Simulation summary

* HfWCN [P3m1], B on the C site, 1 in every 9 substituted: PET-MAD-S 1.6 (machine-learned potential) substitution energy 0.75 eV